Calculated properties

When the (001) surface of orthorhombic CuS (Cmcm) is calculated with DFT (r2SCAN) (remark: on the CuS side of (001), O next to Cu, H to S), the barrier to splitting gaseous H2O in r2SCAN is 1.57 eV, the barrier to splitting adsorbed H2O in r2SCAN is 1.81 eV, the transition-state energy for splitting H2O in r2SCAN is 1.565 eV and the energy of H2O's fragments side by side in r2SCAN is 1.56 eV.

We ran the study of a molecule's splitting in DFT (r2SCAN, on a path from the gas that only a learned potential relaxed) on a (1 3 0) slab of AlHf$_3$N (Cmcm) (remark: on (130)) and found that its barrier to splitting gaseous H2O in r2SCAN is 0.00 eV.

We ran DFT (r2SCAN) on a (1 2 1) slab of WVZr (Imma) (remark: on (121), with the saddle 0.85 eV below the gas) and found that its barrier to splitting gaseous H2O in r2SCAN is 0.00 eV.

We ran DFT (r2SCAN) on a (1 1 0) slab of CsCl-type CoHf (remark: on (110), with the saddle 0.68 eV below the gas) and found that its barrier to splitting gaseous H2O in r2SCAN is 0.00 eV.

We ran DFT (r2SCAN) on a (0 0 1) slab of ordered Ta$_{0.5}$Nb$_{0.5}$ (Cmmm) (remark: on the Ta side of (001), with the saddle 0.57 eV below the gas) and found that its barrier to splitting gaseous H2O in r2SCAN is 0.00 eV.

We ran the study of a molecule's splitting in DFT (r2SCAN, on a path from the gas that only a learned potential relaxed) on a (1 1 1) slab of dihafnium nitride (Hf$_2$N) (P4$_2$/mnm) (remark: on the N side of (111)) and found that its barrier to splitting gaseous H2O in r2SCAN is 0.00 eV.

When the (101) surface of W5Si3 (I4/mcm) is calculated with DFT (r2SCAN) (remark: on (101), with the saddle 0.45 eV below the gas), the barrier to splitting gaseous H2O in r2SCAN is 0.00 eV.

We ran DFT (r2SCAN) on the (110) surface of K2InBi (Pbcm) (remark: on (110), with the saddle 0.20 eV below the gas) and found that its barrier to splitting gaseous H2O in r2SCAN is 0.00 eV.

We ran DFT (r2SCAN) on a (1 1 1) slab of MoTaB (Cmcm) (remark: on (111), with the saddle 0.47 eV below the gas) and found that its barrier to splitting gaseous H2O in r2SCAN is 0.00 eV.

When a (10-10) slab of NiAs-type SnCu is calculated with DFT (r2SCAN) (remark: on (10−10), nearest to Cu and Sn), the barrier to splitting gaseous H2O in r2SCAN is 0.88 eV, the barrier to splitting adsorbed H2O in r2SCAN is 1.08 eV, the transition-state energy for splitting H2O in r2SCAN is 0.88 eV and the energy of H2O's fragments side by side in r2SCAN is 0.07 eV.

When a (1 1 0) slab of FeTa$_4$Si (P4/mcc) is calculated with DFT (r2SCAN) (remark: on the second side of (110)), the barrier to splitting gaseous H2O in r2SCAN is 0.00 eV.

We ran DFT (r2SCAN) on the (12-1) surface of La5Te7 (P-1) (remark: on (12−1), with the saddle 0.02 eV below the gas) and found that its barrier to splitting gaseous H2O in r2SCAN is 0.00 eV.